First-principles data

PBEsol+SOC predicts that Pt₅La (space group P6/mmm) has a density of states within about 0.2 eV of the Fermi level of 0.653 states/eV per atom. DFT-r2SCAN predicts that LaPtGe₂Sn (space group I4mm) has a density of states within about 0.2 eV of the Fermi level of 0.269 states/eV per atom. DFT-HSE06 predicts that HfTa2W3 (space group Cmm2) (on the lattice of TiTa2W3) has a density of states within about 0.2 eV of the Fermi level of 0.700 states/eV per atom. PBEsol+D3(BJ) gives InTeS (space group Cmcm) (at 4.5 GPa) (remark: doubtful: the result may owe much to the strain of another method's geometry) a density of states within about 0.2 eV of the Fermi level of 0.196 states/eV per atom.